Calculated properties

compound & theory & remark & result \\
\hline
CuAlO$_{2}$ doped to 10^20.1 cm⁻³ with magnesium, grown at 500 °C in 10^−2 bar of hydrogen with anion and copper shares of 1 and 0.5 respectively, and subsequently annealed at 500 °C & our DFT code (r2SCAN) & hydrogen from H2 or its compound with the anion, whichever gives it the lower chemical potential; an upper limit & log10 of the compensating charge concentration in cm⁻³ 12 \\
GaAs, doped with 10^16.4 cm⁻³ Mg, grown at 600 °C with anion share 0.2 and 10^−1 bar of hydrogen, annealed at 400 °C & our DFT code (r2SCAN) & an upper limit & log10 of the compensating charge concentration in cm⁻³ 12 \\
as-grown Ge:Al (Al concentration 10^19 cm⁻³, growth at 800 °C) & VASP (PBEsol with hybrid band edges) & an upper limit & log10 of the compensating charge concentration in cm⁻³ 12 \\
10^20.68 cm⁻³ Nb-doped WS$_{2}$ from growth at 950 °C and anion share 0.9 & HSE06 defect energies in mass action & an upper limit & log10 of the compensating charge concentration in cm⁻³ 12 \\
Ge, doped with 10^20.08 cm⁻³ Ga, grown at 800 °C & VASP (PBEsol) & an upper limit & log10 of the compensating charge concentration in cm⁻³ 12 \\
GeO2, doped with 10^16 cm⁻³ Ga, grown at 1100 °C with anion share 1 and 10^0 bar of hydrogen, annealed at 1000 °C & our DFT code (r2SCAN) & hydrogen from H2 or its compound with the anion, whichever gives it the lower chemical potential; an upper limit & log10 of the compensating charge concentration in cm⁻³ 12 \\
10^16 cm⁻³ Ag-doped SnSe from growth at 320 °C and anion share 1 & our DFT code (r2SCAN) & an upper limit & log10 of the compensating charge concentration in cm⁻³ 12 \\
crystal of GaP with zinc doping of 10^17.6 per cm³, thermally annealed at 500 °C following 900 °C growth at anion share 0.3 under hydrogen at 10^−2 bar & HSE (33% exact exchange) defect energies in mass action & an upper limit & log10 of the compensating charge concentration in cm⁻³ 12 \\
10^20.7 cm⁻³ Ta-doped WSe$_{2}$ from growth at 1100 °C and anion share 0.7 & VASP (PBEsol with hybrid band edges) & an upper limit & log10 of the compensating charge concentration in cm⁻³ 12 \\
10^16.15 cm⁻³ As-doped ZnTe from growth at 550 °C and anion share 0.5 & our DFT code (r2SCAN) & an upper limit & log10 of the compensating charge concentration in cm⁻³ 12 \\
crystal of BP with beryllium doping of 10^16.3 per cm³, thermally annealed at 1100 °C following 1100 °C growth at anion share 0.15 under hydrogen at 10^−3 bar & VASP (PBEsol with hybrid band edges) & an upper limit & log10 of the compensating charge concentration in cm⁻³ 12 \\
AlSb–GaSb alloy (4% GaSb) doped with Zn to 10^18.5 cm⁻³, grown at 450 °C, anion share 0.5 and a hydrogen partial pressure of 10^−3 bar, with a post-growth anneal at 350 °C & VASP (PBEsol) & an upper limit & log10 of the compensating charge concentration in cm⁻³ 12 \\
10^17 cm⁻³ Mg-doped GaP from growth at 900 °C and anion share 0 & VASP (PBEsol) & an upper limit & log10 of the compensating charge concentration in cm⁻³ 12 \\
4H-SiC crystal grown in hydrogen (10^−1 bar, 1500 °C, anion share 0.9) with Al incorporated at 10^17.8 cm⁻³ and then heat-treated at 1200 °C & VASP (PBEsol) & hydrogen from H2 or its compound with the anion, whichever gives it the lower chemical potential; an upper limit & log10 of the compensating charge concentration in cm⁻³ 12 \\
GeSi alloy (Si fraction: 50%, dopant: Ga, doping level: 10^20/cm³, growth temperature: 650 °C) & our DFT code (r2SCAN) & an upper limit & log10 of the compensating charge concentration in cm⁻³ 12 \\
CuI:Li (25% CuBr, [Li] = 10^18.3 cm⁻³, growth temperature 265 °C, anion share 1) & HSE (33% exact exchange) defect energies in mass action & an upper limit & log10 of the compensating charge concentration in cm⁻³ 12 \\
BAs, doped with 10^19 cm⁻³ Be, grown at 880 °C with anion share 1 & VASP (PBEsol with hybrid band edges) & an upper limit & log10 of the compensating charge concentration in cm⁻³ 12 \\
10^18.75 cm⁻³ Tl-doped SnS from growth at 300 °C and anion share 1 & VASP (PBEsol) & an upper limit & log10 of the compensating charge concentration in cm⁻³ 12 \\
10^19.3 cm⁻³ Nb-doped MoS$_{2}$ from growth at 700 °C and anion share 0.3 & our DFT code (r2SCAN) & an upper limit & log10 of the compensating charge concentration in cm⁻³ 12 \\
10^17 cm⁻³ Zn-doped GaAs from growth at 700 °C and anion share 0.4 & our DFT code (r2SCAN) & an upper limit & log10 of the compensating charge concentration in cm⁻³ 12 \\
crystal of AlSb with magnesium doping of 10^17.6 per cm³, thermally annealed at 450 °C following 680 °C growth at anion share 0.3 under hydrogen at 10^−1 bar & our DFT code (r2SCAN) & an upper limit & log10 of the compensating charge concentration in cm⁻³ 12 \\
WS$_{2}$:P (25% MoS$_{2}$, [P] = 10^17.5 cm⁻³, growth temperature 1025 °C, anion share 0.5) & VASP (PBEsol) & an upper limit & log10 of the compensating charge concentration in cm⁻³ 12 \\
cubic BN doped with beryllium to a concentration of 10^18.5 cm⁻³ and grown at 1600 °C, anion share 1 and a hydrogen pressure of 10^0 bar & our DFT code (r2SCAN) & hydrogen from H2 or its compound with the anion, whichever gives it the lower chemical potential; an upper limit & log10 of the compensating charge concentration in cm⁻³ 12 \\
10^19 cm⁻³ Be-doped GaSb from growth at 500 °C and anion share 0.6 & our DFT code (r2SCAN) & an upper limit & log10 of the compensating charge concentration in cm⁻³ 12 \\
Si, doped with 10^20.16 cm⁻³ B, grown at 1200 °C & HSE (25% exact exchange in Si, 33% in Ge) defect energies with mass action & an upper limit & log10 of the compensating charge concentration in cm⁻³ 12 \\
InAs:Zn (47% GaAs, [Zn] = 10^18.1 cm⁻³, growth temperature 600 °C, anion share 0.55) & our DFT code (r2SCAN) & an upper limit & log10 of the compensating charge concentration in cm⁻³ 12 \\
GaSb, doped with 10^18.1 cm⁻³ Ge, grown at 520 °C with anion share 0 & our DFT code (r2SCAN) & an upper limit & log10 of the compensating charge concentration in cm⁻³ 12 \\
diamond (C) containing 10^18.75 Be atoms/cm³, synthesized in 10^−3 bar of hydrogen at 900 °C and subsequently heat-treated at 575 °C & VASP (PBEsol with hybrid band edges) & hydrogen from H2 or its compound with the anion, whichever gives it the lower chemical potential; an upper limit & log10 of the compensating charge concentration in cm⁻³ 12; log₁₀ solid solubility (cm⁻³) 10.00 \\
as-grown Si:Ga (Ga concentration 10^18 cm⁻³, growth at 1000 °C) & VASP (PBEsol) & an upper limit & log10 of the compensating charge concentration in cm⁻³ 12 \\
SiGe alloy (Ge fraction: 40%, dopant: Ga, doping level: 10^17.1/cm³, growth temperature: 475 °C) & VASP (PBEsol with hybrid band edges) & an upper limit & log10 of the compensating charge concentration in cm⁻³ 12 \\
MoS$_{2}$:P (15% WS$_{2}$, [P] = 10^17.85 cm⁻³, growth temperature 650 °C, anion share 0.67) & VASP (PBEsol with hybrid band edges) & an upper limit & log10 of the compensating charge concentration in cm⁻³ 12 \\
10^17.1 cm⁻³ Zn-doped InP from growth at 800 °C and anion share 0.55 & our DFT code (r2SCAN) & an upper limit & log10 of the compensating charge concentration in cm⁻³ 12 \\